{"formula": "Tl6SiGeF14", "sg": "Cmmm", "xc": "DFT (LDA)", "remark": "doubtful: it includes the strain energy of another functional's geometry", "ΔE_f [eV/atom]": -2.40}
{"formula": "orthorhombic BaBr₂", "sg": "Pnma", "xc": "DFT-r2SCAN", "ΔE_f [eV/atom]": -2.67, "lab value": "formation enthalpy = -757.3 kJ/mol (298 K)"}
{"formula": "TaMo2ReS4Te4", "sg": "Pm", "xc": "SevenNet-0 (machine-learned potential)", "remark": "doubtful: it includes the strain energy of another functional's geometry", "ΔE_f [eV/atom]": -0.54}
{"formula": "SC16 GaAs", "xc": "DFT-r2SCAN", "remark": "doubtful: it includes the strain energy of another functional's geometry", "ΔE_f [eV/atom]": -0.29, "lab value": "GaAs (F-43m): formation enthalpy = -71 kJ/mol (298 K)"}
{"formula": "TaVNb4N6", "sg": "P-62m", "xc": "PET-MAD-S 1.6 (machine-learned potential)", "ΔE_f [eV/atom]": -1.35}
{"formula": "SnGeSc2Sb2S8", "sg": "C222", "xc": "DFT-PBEsol", "ΔE_f [eV/atom]": -0.80}
{"formula": "Al2 Ga4 N3 P2 Sb1", "sg": "Pm", "xc": "PET-MAD-S 1.6 (machine-learned potential)", "ΔE_f [eV/atom]": -0.39}
{"formula": "Ag3 Pd1", "sg": "I4/mmm", "xc": "PET-OMAD-S (machine-learned potential)", "ΔE_f [eV/atom]": -0.04}
{"formula": "Ge1 La1 Pt2 Si1", "sg": "Pmm2", "xc": "DFT-PBEsol", "ΔE_f [eV/atom]": -1.08}
{"formula": "Ge4 Hf1 Si4 Ti2 Zr1", "sg": "P2", "xc": "DFT-PBE", "remark": "doubtful: it includes the strain energy of another functional's geometry", "ΔE_f [eV/atom]": -0.47}
{"formula": "La1 Te6 Y1", "sg": "Amm2", "case": "two-dimensional structure, 1 layer", "xc": "PBE+D3(BJ)", "ΔE_f [eV/atom]": -0.97}
{"formula": "Ga1 P1", "sg": "R3̄m", "xc": "PET-OMat-S (machine-learned potential)", "ΔE_f [eV/atom]": -0.29, "lab value": "Ga1 P1 (sphalerite, F-43m): formation enthalpy = -24.8 kcal/mol, or -0.538 eV/atom (298 K, from cell with red phosphorus, emf)"}